First-principles data

r2SCAN predicts that an O atom (neighbours Ga at 1.87 Å (which has 3 O), Zn at 1.87 Å (4 O), Zn at 1.96 Å (4 O); 3.17 Å from the defect) at an O vacancy holding one H (charge 0; as H on metal; the missing O was bonded to 3 Ga; nearest metals Ga at 1.7 Å, Ga at 2.0 Å, Ga at 2.0 Å, Zn at 3.5 Å and Ga at 3.5 Å) in amorphous Ga-Zn oxide (Ga:Zn = 2:1) (remark: not checked against measurements; a learned potential made the glass; this form is never the stable one in HSE06) has an isotropic ¹⁷O hyperfine coupling of -70.2 MHz, a principal ¹⁷O hyperfine value (smallest in size) of -56.5 MHz, a principal ¹⁷O hyperfine value (middle in size) of -56.6 MHz and a principal ¹⁷O hyperfine value (largest in size) of -97.5 MHz.

r2SCAN gives an O atom (neighbours Ga at 1.83 Å (which has 4 O), Ga at 1.84 Å (3 O), In at 2.15 Å (5 O); 2.96 Å from the defect) at an O vacancy holding one H (charge 0; as H on metal; the missing O was bonded to 1 In and 2 Ga; nearest metals Ga at 1.7 Å, Ga at 1.9 Å, In at 2.4 Å, Ga at 3.4 Å and Zn at 3.5 Å) in amorphous indium gallium zinc oxide with an atomic ratio of In:Ga:Zn = 1:4:1 (remark: not checked against measurements; a learned potential made the glass; it may ionize in a larger cell; this form is never the stable one in HSE06) an isotropic ¹⁷O hyperfine coupling of -68.0 MHz, a principal ¹⁷O hyperfine value (smallest in size) of -59.2 MHz, a principal ¹⁷O hyperfine value (middle in size) of -59.9 MHz and a principal ¹⁷O hyperfine value (largest in size) of -84.8 MHz.

HSE06 on r2SCAN geometries predicts that an O atom (neighbours Ga at 1.91 Å (which has 4 O), Zn at 1.99 Å (4 O), Zn at 2.06 Å (4 O), In at 2.27 Å (5 O); 2.94 Å from the defect) at an O vacancy with one H 2.0 Å away (charge 0; as H on metal; the missing O was bonded to 2 In and 2 Zn; the metals nearest to the vacant site are In at 2.1 Å, In at 2.2 Å, Zn at 2.2 Å, Zn at 2.4 Å and Zn at 3.4 Å) in amorphous indium gallium zinc oxide with an atomic ratio of In:Ga:Zn = 2:1:1 (remark: not checked against measurements; a learned potential made the glass; it may ionize in a larger cell; this form is never the stable one in HSE06) has an isotropic ¹⁷O hyperfine coupling of -80.5 MHz, a principal ¹⁷O hyperfine value (smallest in size) of -71.4 MHz, a principal ¹⁷O hyperfine value (middle in size) of -71.8 MHz and a principal ¹⁷O hyperfine value (largest in size) of -98.2 MHz.

LAK on r2SCAN geometries gives an O atom (neighbours Zn at 1.92 Å (which has 4 O), Zn at 1.97 Å (3 O), Zn at 1.99 Å (4 O), Zn at 2.01 Å (4 O); 3.24 Å from the defect) at an O vacancy holding one H (charge 0; as H on metal; the missing O was bonded to 1 Ga and 3 Zn; nearest metals Ga at 1.7 Å, Zn at 2.0 Å, Zn at 2.8 Å, Zn at 3.1 Å and Ga at 3.5 Å) in amorphous oxide of Ga and Zn in the atomic ratio 1:2 (remark: not checked against measurements; a learned potential made the glass; the structure isn't a minimum in HSE06; it may ionize in a larger cell; this form is never the stable one in HSE06) an isotropic ¹⁷O hyperfine coupling of -66.3 MHz, a principal ¹⁷O hyperfine value (smallest in size) of -60.9 MHz, a principal ¹⁷O hyperfine value (middle in size) of -61.2 MHz and a principal ¹⁷O hyperfine value (largest in size) of -76.8 MHz.

LAK on r2SCAN geometries gives an O atom (neighbours Ga at 1.85 Å (which has 2 O), Ga at 1.90 Å (5 O), Ga at 1.95 Å (6 O); 2.85 Å from the defect) at an O vacancy holding one H (charge 0; as H on metal; the missing O was bonded to 3 Ga; nearest metals Ga at 1.9 Å, Ga at 2.2 Å, Ga at 2.3 Å, Ga at 3.0 Å and Ga at 3.5 Å) in Ga2O3 in the amorphous phase (remark: not checked against measurements; a learned potential made the glass; this form is never the stable one in HSE06) an isotropic ¹⁷O hyperfine coupling of -95.0 MHz, a principal ¹⁷O hyperfine value (smallest in size) of -81.0 MHz, a principal ¹⁷O hyperfine value (middle in size) of -81.0 MHz and a principal ¹⁷O hyperfine value (largest in size) of -123 MHz.

HSE06 on r2SCAN geometries gives an O atom (neighbours Ga at 1.87 Å (which has 3 O), In at 2.04 Å (5 O), In at 2.27 Å (5 O), Zn at 2.31 Å (4 O); 2.82 Å from the defect) at an O vacancy holding one H (charge 0; as H on metal; the missing O was bonded to 3 In and 1 Zn; nearest metals Zn at 1.8 Å, In at 2.2 Å, In at 2.4 Å, In at 2.6 Å and Zn at 3.0 Å) in InGaZnO4 in the amorphous phase (remark: not checked against measurements; a learned potential made the glass; it may ionize in a larger cell; this form is never the stable one in HSE06) an isotropic ¹⁷O hyperfine coupling of -85.0 MHz, a principal ¹⁷O hyperfine value (smallest in size) of -71.0 MHz, a principal ¹⁷O hyperfine value (middle in size) of -72.0 MHz and a principal ¹⁷O hyperfine value (largest in size) of -112 MHz.

r2SCAN predicts that an O atom (neighbours Zn at 1.95 Å (which has 4 O), In at 2.16 Å (5 O), In at 2.17 Å (5 O); 3.26 Å from the defect) at an O vacancy with one H 3.6 Å away (charge 0; as H on metal; the missing O was bonded to 1 In, 1 Ga and 2 Zn; the metals nearest to the vacant site are In at 2.0 Å, In at 2.0 Å, Zn at 2.1 Å, Ga at 2.6 Å and Zn at 3.3 Å) in amorphous indium gallium zinc oxide with an atomic ratio of In:Ga:Zn = 1:1:2 (remark: not checked against measurements; a learned potential made the glass; it may ionize in a larger cell; this form is never the stable one in HSE06) has an isotropic ¹⁷O hyperfine coupling of -80.0 MHz, a principal ¹⁷O hyperfine value (smallest in size) of -72.0 MHz, a principal ¹⁷O hyperfine value (middle in size) of -72.0 MHz and a principal ¹⁷O hyperfine value (largest in size) of -95.0 MHz.

HSE06 on r2SCAN geometries gives an O atom (neighbours Ga at 1.95 Å (which has 5 O), Ga at 2.11 Å (4 O), In at 2.18 Å (4 O), In at 2.32 Å (6 O); 2.69 Å from the defect) at an O vacancy with one H 3.1 Å away (charge 0; as H on metal; the missing O was bonded to 1 In and 2 Ga; the metals nearest to the vacant site are Ga at 1.9 Å, Ga at 2.2 Å, In at 2.2 Å, Ga at 2.6 Å and Ga at 3.5 Å) in amorphous oxide of In and Ga in the atomic ratio 1:1 (remark: not checked against measurements; a learned potential made the glass; it may ionize in a larger cell; this form is never the stable one in HSE06) an isotropic ¹⁷O hyperfine coupling of -129 MHz, a principal ¹⁷O hyperfine value (smallest in size) of -111 MHz, a principal ¹⁷O hyperfine value (middle in size) of -112 MHz and a principal ¹⁷O hyperfine value (largest in size) of -164 MHz.

r2SCAN gives an O atom (neighbours Zn at 1.85 Å (which has 3 O), Zn at 1.98 Å (5 O), In at 2.17 Å (4 O); 2.78 Å from the defect) at an O vacancy holding one H (charge 0; as H on metal; the missing O was bonded to 1 In, 1 Ga and 2 Zn; nearest metals Ga at 1.9 Å, Zn at 2.0 Å, Zn at 2.3 Å, In at 2.8 Å and Ga at 3.6 Å) in amorphous indium gallium zinc oxide with an atomic ratio of In:Ga:Zn = 1:3:6 (remark: not checked against measurements; a learned potential made the glass; it may ionize in a larger cell; this form is never the stable one in HSE06) an isotropic ¹⁷O hyperfine coupling of -71.3 MHz, a principal ¹⁷O hyperfine value (smallest in size) of -61.0 MHz, a principal ¹⁷O hyperfine value (middle in size) of -61.3 MHz and a principal ¹⁷O hyperfine value (largest in size) of -91.5 MHz.

HSE06 on r2SCAN geometries predicts that an O atom (neighbours Ga at 1.83 Å (which has 3 O), Ga at 1.88 Å (4 O), In at 2.47 Å (6 O); 3.23 Å from the defect) at an O vacancy (charge +1; the missing O was bonded to 1 In and 2 Ga; nearest metals Ga at 1.8 Å, In at 2.0 Å, Ga at 2.2 Å, Zn at 3.0 Å and In at 3.2 Å) in amorphous indium gallium zinc oxide with an atomic ratio of In:Ga:Zn = 2:3:1 (remark: not checked against measurements; a learned potential made the glass; this form is never the stable one in HSE06) has an isotropic ¹⁷O hyperfine coupling of -45.4 MHz, a principal ¹⁷O hyperfine value (smallest in size) of -35.3 MHz, a principal ¹⁷O hyperfine value (middle in size) of -35.5 MHz and a principal ¹⁷O hyperfine value (largest in size) of -65.3 MHz.

LAK on r2SCAN geometries predicts that an O atom (neighbours Ga at 1.86 Å (which has 4 O), Ga at 1.98 Å (5 O), In at 2.17 Å (6 O); 2.86 Å from the defect) at an O vacancy with one H 3.0 Å away (charge 0; as H on metal; the missing O was bonded to 3 Ga; the metals nearest to the vacant site are Ga at 1.6 Å, Ga at 1.8 Å, Ga at 2.2 Å, Ga at 3.5 Å and Ga at 3.5 Å) in amorphous oxide of In and Ga in the atomic ratio 1:5 (remark: not checked against measurements; a learned potential made the glass; this form is never the stable one in HSE06) has an isotropic ¹⁷O hyperfine coupling of -66.0 MHz, a principal ¹⁷O hyperfine value (smallest in size) of -47.0 MHz, a principal ¹⁷O hyperfine value (middle in size) of -48.0 MHz and a principal ¹⁷O hyperfine value (largest in size) of -103 MHz.

r2SCAN gives an O atom (neighbours Ga at 1.82 Å (which has 4 O), In at 2.15 Å (4 O), Zn at 2.16 Å (5 O), Zn at 2.28 Å (4 O); 2.67 Å from the defect) at an O vacancy with one H 2.8 Å away (charge 0; as H on metal; the missing O was bonded to 1 In, 1 Ga and 2 Zn; the metals nearest to the vacant site are Ga at 2.0 Å, In at 2.0 Å, Zn at 2.2 Å, Zn at 2.5 Å and In at 3.6 Å) in amorphous indium gallium zinc oxide with an atomic ratio of In:Ga:Zn = 3:2:1 (remark: not checked against measurements; a learned potential made the glass; it may ionize in a larger cell; this form is never the stable one in HSE06) an isotropic ¹⁷O hyperfine coupling of -33.6 MHz, a principal ¹⁷O hyperfine value (smallest in size) of -25.9 MHz, a principal ¹⁷O hyperfine value (middle in size) of -26.5 MHz and a principal ¹⁷O hyperfine value (largest in size) of -48.4 MHz.

HSE06 on r2SCAN geometries gives an O atom (neighbours Ga at 1.89 Å (which has 3 O), Ga at 1.90 Å (4 O), Zn at 1.95 Å (4 O); 3.06 Å from the defect) at an O vacancy with one H 3.2 Å away (charge 0; as H on metal; the missing O was bonded to 2 Ga and 1 Zn; the metals nearest to the vacant site are Ga at 1.6 Å, Zn at 1.7 Å, Zn at 2.6 Å, Ga at 3.1 Å and Ga at 3.2 Å) in amorphous Ga-Zn oxide (Ga:Zn = 1:1) (remark: not checked against measurements; a learned potential made the glass; this form is never the stable one in HSE06) an isotropic ¹⁷O hyperfine coupling of -38.2 MHz, a principal ¹⁷O hyperfine value (smallest in size) of -28.1 MHz, a principal ¹⁷O hyperfine value (middle in size) of -28.2 MHz and a principal ¹⁷O hyperfine value (largest in size) of -58.1 MHz.

HSE06 on r2SCAN geometries gives an O atom (neighbours Zn at 1.94 Å (which has 3 O), Zn at 1.95 Å (4 O), Zn at 1.98 Å (4 O), Zn at 2.02 Å (4 O); 2.9 Å from the defect) at an O vacancy holding one H (charge 0; as H on metal; the missing O was bonded to 1 Ga and 2 Zn; nearest metals Ga at 1.6 Å, Zn at 1.9 Å, Zn at 1.9 Å, Zn at 2.9 Å and Ga at 3.2 Å) in amorphous oxide of Ga and Zn in the atomic ratio 1:5 (remark: not checked against measurements; a learned potential made the glass; it may ionize in a larger cell; this form is never the stable one in HSE06) an isotropic ¹⁷O hyperfine coupling of -55.7 MHz, a principal ¹⁷O hyperfine value (smallest in size) of -44.8 MHz, a principal ¹⁷O hyperfine value (middle in size) of -45.0 MHz and a principal ¹⁷O hyperfine value (largest in size) of -77.3 MHz.

HSE06 on r2SCAN geometries predicts that an O atom (neighbours In at 2.14 Å (which has 5 O), In at 2.21 Å (6 O), In at 2.37 Å (6 O), In at 2.46 Å (5 O), In at 2.65 Å (4 O); 2.51 Å from the defect) at an O vacancy holding one H (charge 0; as H on metal; the missing O was bonded to 4 In; nearest metals In at 2.4 Å, In at 2.5 Å, In at 2.5 Å, In at 2.5 Å and In at 2.6 Å) in In2O3 in the amorphous phase (remark: not checked against measurements; a learned potential made the glass; it may ionize in a larger cell; this form is never the stable one in HSE06) has an isotropic ¹⁷O hyperfine coupling of -57.2 MHz, a principal ¹⁷O hyperfine value (smallest in size) of -39.6 MHz, a principal ¹⁷O hyperfine value (middle in size) of -40.2 MHz and a principal ¹⁷O hyperfine value (largest in size) of -91.7 MHz.

LAK on r2SCAN geometries predicts that an O atom (neighbours In at 2.10 Å (which has 5 O), In at 2.13 Å (6 O), In at 2.25 Å (6 O), In at 2.42 Å (5 O); 3.06 Å from the defect) at an O vacancy with one H 3.6 Å away (charge 0; as H on metal; the missing O was bonded to 4 In; the metals nearest to the vacant site are In at 2.0 Å, In at 2.2 Å, In at 2.4 Å, In at 2.5 Å and In at 3.5 Å) in amorphous In-Zn oxide (In:Zn = 5:1) (remark: not checked against measurements; a learned potential made the glass; it may ionize in a larger cell; this form is never the stable one in HSE06) has an isotropic ¹⁷O hyperfine coupling of -44.7 MHz, a principal ¹⁷O hyperfine value (smallest in size) of -37.5 MHz, a principal ¹⁷O hyperfine value (middle in size) of -37.7 MHz and a principal ¹⁷O hyperfine value (largest in size) of -58.9 MHz.

LAK on r2SCAN geometries predicts that an O atom (neighbours Zn at 2.08 Å (which has 4 O), In at 2.08 Å (5 O), In at 2.15 Å (4 O), In at 2.25 Å (5 O); 3.57 Å from the defect) at an O vacancy holding one H (charge 0; as H on metal; the missing O was bonded to 1 In and 3 Zn; nearest metals Zn at 1.9 Å, Zn at 2.2 Å, Zn at 2.2 Å, In at 2.7 Å and Zn at 3.1 Å) in amorphous oxide of In and Zn in the atomic ratio 1:5 (remark: not checked against measurements; a learned potential made the glass; it may ionize in a larger cell; this form is never the stable one in HSE06) has an isotropic ¹⁷O hyperfine coupling of -60.2 MHz, a principal ¹⁷O hyperfine value (smallest in size) of -48.8 MHz, a principal ¹⁷O hyperfine value (middle in size) of -48.9 MHz and a principal ¹⁷O hyperfine value (largest in size) of -82.8 MHz.